Calculated properties

HSE06 run on 4H-CSi, C self-interstitial neighboring a F interstitial defect (remark: the host may rearrange around C_i–F_i(+1)) finished: μ_spin(q = +1) = 0 μ_B
r2SCAN with HSE06 band edges run on rhombohedral MgO₆PtSr₃ (R3̄c, #167), substitutional N impurity at the O site finished: 300 K emission peak width (FWHM) for capture of a CBM electron by the 0 charge state = 0.55 eV
r2SCAN run on LaCuOSe (P4/nmm), (001) surface, ending in half a plane of Cu over Se, from the bulk band edges finished: conduction band minimum below the vacuum level = 3.30 eV
r2SCAN with HSE06 band edges run on Gd2S3-type O₃Y₂, substitutional S impurity at the O site, Wyckoff 4c, x = 0.03, y = 0.25, z = 0.39, in the chemical potential limit that most favors the defect (remark: further charges may be stable) finished: energy of defect formation with the Fermi level at the gap centre = 2.88 eV
r2SCAN with HSE06 band edges run on rutile TiO2 (P42/mnm), Rh on Ti's site (remark: further charges may be stable) finished: ZPL position for electron capture by a center of charge 0 = 2.06 eV, dFC (electron capture, initial charge state 0) = 0.52 eV, mean phonon energy of the q → q − 1 electron-capture transition with q = 0 = 80 meV, lower bound on the Huang–Rhys factor S for electron capture in charge state 0 = 6.5, classical electron capture barrier ΔEb (initial charge 0) = 1.14 eV, photoluminescence peak energy for radiative recombination of a conduction-band electron with the defect in charge state 0 = 1.54 eV
r2SCAN run on Tl3AsO4 (P63), (11-20) surface, ending in Tl over TlO finished: surface relaxation Δz of the outer Tl atoms (relative to the slab center, outward positive) = -0.11 angstrom
r2SCAN with HSE06 band edges run on LiNbO3-type GeO₃Zn, O self-interstitial finished: charge-state transition level (+/2+) referenced to the VBM = 0.71 eV, charge-state transition level (+/2+) under the CBM = 2.96 eV, charge-state transition level (0/+) referenced to the VBM = 1.06 eV, charge-state transition level (0/+) under the CBM = 2.62 eV, charge-state transition level (2−/0) referenced to the VBM = 3.20 eV, charge-state transition level (2−/0) under the CBM = 0.48 eV
HSE06 run on hexagonal GaInO₅Zn₂ (P6₃/mmc, #194), (101̄0) face, top layer Zn₂O₃, then In₂Ga₂O₄, from the bulk band edges finished: conduction band minimum below the vacuum level = 4.17 eV
HSE06 run on orthorhombic Cs₃IO₅ (Cmcm, #63), substitutional Cl impurity at the O site, 8g site at (0.19, 0.75, 0.25) finished: charge-state transition level (0/+) referenced to the VBM = 1.53 eV, charge-state transition level (0/+) under the CBM = 2.44 eV, charge-state transition level (−/0) referenced to the VBM = 2.38 eV, charge-state transition level (−/0) under the CBM = 1.60 eV
r2SCAN run on Ca3PtZn3 (C2/m) finished: E_form = -0.51 eV/atom
HSE06 run on cubic CoCr₄NiS₈ (F4̄3m, #216), (1 1 0) face, top layer NiCoCr₂S₄, then 2 S, from the bulk band edges finished: conduction band minimum below the vacuum level = 5.00 eV
r2SCAN+rVV10 run on monoclinic Cl₂NpS₂ (C2/m, #12) finished: E_hull = 58 meV atom⁻¹, cohesive energy (E_coh) = 4.41 eV/atom, ρ_calc = 4.69 g/cm³, heat of formation with spin-orbit effects included = -1.658 eV/atom
r2SCAN+rVV10 with HSE06 band edges run on 3R-MoSeS (R3m), S vacancy, in the growth that favours it most finished: energy of defect formation with the Fermi level at the gap centre = 1.76 eV
HSE06 run on tetragonal AgGaS₄Si (I4̄, #82), H interstitial defect finished: charge-state transition level (−/+) referenced to the VBM = 2.27 eV, charge-state transition level (−/+) under the CBM = 1.28 eV
r2SCAN run on hexagonal Ge₃V₅ (P6₃/mcm, #193), neutral missing Ge atom, germanium chemical potential at its upper limit finished: formation energy = 3.27 eV
r2SCAN with HSE06 band edges run on DyBi2O4I (P4/mmm), interstitial H (remark: further charges may be stable; 4f levels left out) finished: charge-state transition level (−/+) referenced to the VBM = 2.16 eV, charge-state transition level (−/+) under the CBM = 0.01 eV